Computed values

According to r2SCAN+rVV10, rutile VO2 [P42/mnm, No. 136] (remark: doubtful) has a density of states within about 0.2 eV of the Fermi level of 0.798 states/eV per atom. At the DFT-PBEsol level, a (11-20) film of MoP (about 10 Å thick) shows a density of states within about 0.2 eV of the Fermi level of 0.895 states/eV per atom. At the DFT-r2SCAN level, Mo2As2O [R-3m] shows a density of states within about 0.2 eV of the Fermi level of 0.637 states/eV per atom. At the DFT-PBEsol level, the IrCuAl2 (10-10) surface [P63mc, No. 186] (thickness t = 3.6 Å) shows a density of states within about 0.2 eV of the Fermi level of 0.515 states/eV per atom. According to DFT-PBEsol, a (111) film of Rh (about 11 Å thick, with Ni for the outermost Rh) has a density of states within about 0.2 eV of the Fermi level of 1.802 states/eV per atom, a spin polarisation near the Fermi level of -24.55 % and a largest spin moment on one atom of 0.582 μB. At the DFT-PBE level, the Ir2Al9 (001) surface [P21/c, No. 14] (thickness t = 13.1 Å) shows a density of states within about 0.2 eV of the Fermi level of 0.346 states/eV per atom. At the WC level, a (111) slab of Ag (thickness ≈ 9 Å, Pd substituted for the outermost Ag) shows a density of states within about 0.2 eV of the Fermi level of 0.541 states/eV per atom. At the DFT-r2SCAN level, ZrNiAl [P-62m] shows a density of states within about 0.2 eV of the Fermi level of 0.470 states/eV per atom. At the PW91 level, a (001) slab of Co2Ni2Cu (slab thickness of about 12 Å, indexed in the ordered cell, Co atoms nearest the surface replaced with Pt) shows a density of states within about 0.2 eV of the Fermi level of 1.333 states/eV per atom, a spin polarisation near the Fermi level of -50.95 % and a largest spin moment on one atom of 1.694 μB. At the MS2 level, the B31 MnP (001) surface (thickness t = 5.8 Å) shows a density of states within about 0.2 eV of the Fermi level of 0.603 states/eV per atom, a spin polarisation near the Fermi level of -29.86 % and a largest spin moment on one atom of 2.396 μB. At the DFT-PBE level, the MoPt2-type VNi2 (110) surface (thickness t = 10.3 Å) shows a density of states within about 0.2 eV of the Fermi level of 0.986 states/eV per atom. According to DFT-PBEsol, the BaSi2 (11-20) surface [P6/mmm, No. 191] (thickness t = 16.4 Å) (remark: doubtful) has a density of states within about 0.2 eV of the Fermi level of 0.412 states/eV per atom. According to vdW-DF-cx, the CuO (101) surface [P42/mmc, No. 131] (thickness t = 5.0 Å) has a density of states within about 0.2 eV of the Fermi level of 0.651 states/eV per atom. At the DFT-PBE level, the NbW2 (100) surface [I4/mmm, No. 139] (thickness t = 6.4 Å) shows a density of states within about 0.2 eV of the Fermi level of 0.929 states/eV per atom. According to DFT-PBE, the Cu2As (001) surface [P4/nmm, No. 129] (thickness t = 17.8 Å) has a density of states within about 0.2 eV of the Fermi level of 0.415 states/eV per atom. At the DFT-PBE level, the L12 Ag3Mg (111) surface (thickness t = 7.2 Å) (remark: doubtful: the k-mesh, or the interpolation on it, may be too coarse) shows a density of states within about 0.2 eV of the Fermi level of 0.399 states/eV per atom. According to DFT (LDA), the B2 FeCo (110) surface (thickness t = 4.0 Å) has a density of states within about 0.2 eV of the Fermi level of 0.822 states/eV per atom, a spin polarisation near the Fermi level of -57.17 % and a largest spin moment on one atom of 2.959 μB. According to DFT (LDA), the PtNiSi2 (100) surface [Pmn21, No. 31] (thickness t = 3.5 Å) (remark: doubtful) has a density of states within about 0.2 eV of the Fermi level of 0.751 states/eV per atom. At the revPBE level, the (001) surface of C49 TiSi2 [Cmcm] (7.1 Å film) shows a density of states within about 0.2 eV of the Fermi level of 0.458 states/eV per atom. At the DFT-r2SCAN level, the (100) surface of Ni2GeSi [P21] (9.2 Å film) shows a density of states within about 0.2 eV of the Fermi level of 0.337 states/eV per atom. According to rVV10, the (010) surface of TiVSi4 [Amm2] (8.6 Å film) has a density of states within about 0.2 eV of the Fermi level of 0.565 states/eV per atom. At the optB86b-vdW level, TaNbC2 [R-3m, No. 166] shows a density of states within about 0.2 eV of the Fermi level of 0.346 states/eV per atom and a mean Fermi velocity of 7.384 10⁵ m/s. At the DFT (LDA) level, the TiNb2CN2 (10-10) surface [P-3m1, No. 164] (thickness t = 8.1 Å) shows a density of states within about 0.2 eV of the Fermi level of 0.534 states/eV per atom. At the DFT-PBE level, the NbWSi4 (010) surface [Cmmm, No. 65] (thickness t = 12.1 Å) shows a density of states within about 0.2 eV of the Fermi level of 0.444 states/eV per atom. According to DFT-r2SCAN, the CoCu2 (100) surface [I4/mmm, No. 139] (thickness t = 4.9 Å) has a density of states within about 0.2 eV of the Fermi level of 0.683 states/eV per atom, a spin polarisation near the Fermi level of -54.17 % and a largest spin moment on one atom of 1.970 μB. At the AM05 level, the NbMo (010) surface [Cmmm, No. 65] (thickness t = 11.5 Å) shows a density of states within about 0.2 eV of the Fermi level of 0.844 states/eV per atom. At the SCAN level, the (111) surface of Au3Cu [Pm-3m] (4.6 Å film) shows a density of states within about 0.2 eV of the Fermi level of 0.301 states/eV per atom. According to DFT (LDA), the (10-10) surface of PdTe2 [P-3m1] (17.7 Å film) has a density of states within about 0.2 eV of the Fermi level of 0.447 states/eV per atom. At the DFT-PBEsol level, the (100) surface of CoAuSi2 [Pmn21] (5.3 Å film) shows a density of states within about 0.2 eV of the Fermi level of 0.515 states/eV per atom. According to optB88-vdW, a nanosheet of NbSe2 [R-3m, No. 166] (1L nanosheet) has a density of states within about 0.2 eV of the Fermi level of 0.720 states/eV per atom. According to DFT (LDA), the (11-20) surface of alpha-Ti [P63/mmc] (7.3 Å film) (remark: doubtful) has a density of states within about 0.2 eV of the Fermi level of 1.192 states/eV per atom. According to DFT-PBEsol, the (110) surface of beta-brass (CuZn) [Pm-3m] (10.3 Å film) (remark: doubtful) has a density of states within about 0.2 eV of the Fermi level of 0.343 states/eV per atom.